DFT results

When orthorhombic Co1 Er1 Ge2 (space group Cmcm) is calculated with r2SCAN, the CIELAB lightness L* is 69, the a* is 5, the yellowness (b*) is -2 and the metric chroma C*ab is 5.
We ran r2SCAN on orthorhombic Cu2 Mg1 Sr2 (space group Immm) and found that its CIELAB lightness L* is 86, its a* is -2, its yellowness (b*) is 8 and its metric chroma C*ab is 8.